{"compound": "cubic tungsten mononitride", "space_group": "Pm-3m, #221", "system": "neutral vacant nitrogen site", "method": "r²SCAN with the RPA's correction", "energy of a vacancy of N with the RPA's correction [eV]": 2.96}
{"compound": "rhombohedral MgZrN2", "space_group": "R-3m, #166", "system": "neutral vacant nitrogen site", "method": "r²SCAN with the RPA's correction", "energy of a vacancy of N with the RPA's correction [eV]": 3.69}